Simulation summary

When an O atom (bonded to 2 In and 1 Ga; 3.36 Å from the defect) at an O vacancy holding one H (charge +1; as H on metal; the missing O was bonded to 3 In; nearest metals In at 2.0 Å, In at 2.5 Å, In at 3.2 Å, In at 3.3 Å and Ga at 3.5 Å) in a-InGaZnO (In:Ga:Zn = 3:2:1) is calculated with r2SCAN (remark: such values missed their lab check; a learned potential made the glass), the ¹⁷O QCC (C_Q) is 5.91 MHz and the asymmetry parameter of the nuclear quadrupole interaction is 0.64.
We ran PBEsol on r2SCAN geometries on Bi on N's site in V2N (space group P-31m) (the lowest of the inequivalent sites) (remark: not checked against measurements) and found that its Bi impurity formation energy, referenced to bulk Bi and N₂ is 11.01 eV.
When nitrogen interstitial close to the amorphous SiO₂/amorphous InGaZnO₄ interface (1.8 Å into the amorphous InGaZnO4 from interface 2, bonded to 1 Ga + 2 O at charge +3, bonded to 1 In + 1 O + 1 Si + 1 Zn at charge -1) is calculated with HISS (remark: one site in one model; shallow levels aren't counted; a more oxidized form may be more stable), the stable defect charge at E_F − E_V = 0, with E_V that of a-InGaZnO₄ is 3 e and the stable charge state at the CBM of amorphous InGaZnO₄ is 0.00 e.
We ran transition-state theory on r2SCAN+rVV10 on the reaction O-H* + (O)2SiH(NMe2)* → (O)3SiH* + HNMe2 (later ligand exchange; following O-H* + SiH(NMe2)3 → O-SiH(NMe2)2* + HNMe2 and then O-H* + O-SiH(NMe2)2* → (O)2SiH(NMe2)* + HNMe2; the grafted Si is bonded to two O of the surface) on α-Al₂O₃(0001) hydroxylated to 15.3 bridging OH/nm² (A_cell = 1.37 nm²) (remark: this method missed its lab check on barriers; a higher saddle may lie on the way) and found that its common logarithm of the barrier-crossing rate coefficient in s⁻¹ at 100 °C is 1.6, its common logarithm of the barrier-crossing rate coefficient in s⁻¹ at 200 °C is 3.9, its common logarithm of the barrier-crossing rate coefficient in s⁻¹ at 300 °C is 5.4 and its common logarithm of the barrier-crossing rate coefficient in s⁻¹ at 400 °C is 6.4.
We ran HSE06 (relaxed in HSE06) on fluorine substituting for oxygen in amorphous indium gallium zinc oxide (In:Ga:Zn = 1:1:4) (remark: a learned potential made the glass; not checked against measurements; a lower hop is often missed; one hop doesn't show how mobile it is) and found that its standard deviation over sites of the lowest single-hop barrier for F migration, charge +1 is 0.65 eV.
We ran RPBE on rescaled r2SCAN geometries on an isolated 0.71 nm thick (111) slab of Ag (space group Fm3̄m, no. 225) (3-atomic-layer slab, ordered O adsorption on the top side at a coverage of 6.9 × 10¹⁴ atoms/cm²) (remark: this method missed its lab check on elements' work functions) and found that its electron work function W, mean of the top and bottom sides is 5.32 eV.
We ran r2SCAN on B_i at the C54-TiSi₂(001)/TiN(111) CSL interface (N-terminated TiN) (area per solute 1.38 nm², commensurate at 7:19 surface cells, twist angle of 4.2°, in-plane strains of -3.1% and -3.6% in TiN, lattice axes labelled a < b < c) (remark: this method missed its lab check; an idealized interface, with no sites tried inside the TiN; may depend strongly on the coverage; the host has moments that may be an artifact; the conductor would break within itself first; the fracture surfaces are metastable) and found that its free-surface minus interface segregation energy per solute atom (Rice-Wang, negative = embrittling), with the solute on the TiN fracture surface is -2.55 eV and its solute effect on work of separation, ΔW_sep per unit area, solute on the TiN cleavage surface is -0.30 J/m^2.
When the reaction CH3* + H* → CH4(g) (recombinative desorption) at the two atoms of the upper terrace's last dimer (Si-CH3 and Si-H) on otherwise H-covered Si(001)-(2×1) with SB steps (rebonded) (in-plane supercell area 4.73 nm²) is calculated with transition-state theory on r2SCAN+rVV10 (remark: this method missed its lab check on barriers; a bare dimer is flat rather than buckled in some state), the base-10 logarithm of the barrier-crossing rate constant in s⁻¹ at 400 °C is -7.5, the base-10 logarithm of the barrier-crossing rate constant in s⁻¹ at 600 °C is -2.7, the base-10 logarithm of the barrier-crossing rate constant in s⁻¹ at 800 °C is 0.3 and the base-10 logarithm of the barrier-crossing rate constant in s⁻¹ at 1000 °C is 2.4.
When a pair made of nitrogen-site oxygen and a hydrogen interstitial (O_{N}–Hᵢ) in β-Si₃N₄ (space group P6₃/m, no. 176) (3-fold Si-coordinated N site, mean distance 1.74 Å, total magnetic moment 1 μB for q = -1 and 0 μB for q = -2, metastable configuration for q = -1) is calculated with HISS (remark: one charge is never the lowest (negative U); it has rearranged away from the named sites; the pair isn't bound at some charges; such values missed their lab check), the E_rel (q = -1, from the q = -2 geometry) is 2.02 eV and the E_rel (q = -2, from the q = -1 geometry) is 2.14 eV.
We ran HISS + transition-state theory with r2SCAN prefactors on interstitial H in a-InGaZnO₄ cooled at a rate of 270 K ps⁻¹ (number of atoms: 168, sample index: 6) (remark: a learned potential made the glass; the activation energy is too high, to judge by measurements) and found that its log10 of the defect diffusion coefficient in cm²/s at 100 °C, with the Fermi level at the CBM and trapping at charge -1 is -21.3.
When a pair made of silicon-site gallium and silicon-site phosphorus (Ga_{Si}–P_{Si}) in α-quartz SiO₂ (space group P3₂21, no. 154) (charge +1, spin 1/2, about C1 symmetry, nucleus: Si with 4 O at 1.59 to 1.69 Å, 1.69 Å from the atom with the most spin) is calculated with HSE06 (remark: HSE06, which gave the structure, may spread the hole too far; the isotropic part lacks core polarization), the isotropic ²⁹Si hyperfine parameter A_iso is 29.2 MHz and the axial component b of the ²⁹Si hyperfine tensor (A∥ = a + 2b) is -0.64 MHz.
When vacancy-mediated lithium diffusion in NbSi₂ (space group P6₂22, no. 180) (on the Si sublattice, in a pair with one Si vacancy) is calculated with r2SCAN (remark: not checked against measurements), the impurity–vacancy binding energy (positive if attractive) is 0.11 eV.
We ran r2SCAN with HSE06 band edges on barium-site cerium (Ce_{Ba}) in tetragonal TiBaO₃ (space group P4mm, no. 99) (best-case growth conditions for incorporation, μ_Ce = -3.38 eV and μ_Ba = -2.64 eV with the elemental standard states as zero) (remark: the perfect host is probably unstable at 0 K; not checked against measurements) and found that its defect formation energy at the valence band maximum (q = +2) is -5.23 eV, its defect formation energy at the valence band maximum (q = +1) is -3.31 eV and its formation energy with the Fermi level at midgap is -1.92 eV.
When the surface step Si₂H₆* + Br* → SiH₃SiH₂* + HBr* on the Si-terminated TaSi₂(101̄2) surface carrying 7.9 preadsorbed Br per nm² (slab cell with a surface area of 1.53 nm²) is calculated with optB88-vdW//rev-vdW-DF2 (remark: the same calculation in rev-vdW-DF2 missed its lab check on clean surfaces' barriers; the layer has a lower arrangement that the search missed; the barrier may be too high, as the path starts above the reactants' lowest state; the surface itself rearranges; the layer rearranges into a higher form than its reference, and a lower one may exist; may include a further rebuilding of the surface; the clean surface was searched harder than the layer; it binds differently on the clean surface), the change in apparent activation energy relative to the clean surface, both measured from the gas phase is 2.73 eV.
When Si₂Cl₆ on an isolated monolayer of WSe₂ (coverage 0.66 × 10¹⁴ cm⁻², molecular state) is calculated with ωB97M-V//r2SCAN+rVV10 (remark: not checked against measurements), the adsorbate binding energy E_b (more negative = stronger binding) is -0.61 eV.
When Cr on Al's site in RhAl (space group Pm-3m) (rich limits set by the pure elements or spontaneous vacancies, ignoring other compounds) is calculated with optB86b-vdW on r2SCAN geometries (remark: not checked against measurements), the Cr impurity formation energy in the Rh-rich limit, referenced to bulk Cr is 0.07 eV and the Cr impurity formation energy in the Al-rich limit, referenced to bulk Cr is 1.80 eV.